ZrV$_2$Ru$_3$(110) slab [P4/mmm], 4.2 Å film by DFT (PBEsol) -> calculated band-gap energy 0.0 eV
NiCu$_2$(0001) slab [P$\bar{3}$m1], 6.1 Å film by hybrid DFT (HSE06) -> calculated band-gap energy 0.0 eV